{"formula": "NiAgSn6", "sg": "P3", "xc": "PET-OMat-S (machine-learned potential)", "formation energy [eV/atom]": 0.01}
{"formula": "Ge1 O4 Si1", "sg": "I-4, no. 82", "xc": "optB88-vdW", "remark": "doubtful: it includes the strain energy of another functional's geometry", "formation energy [eV/atom]": -2.11}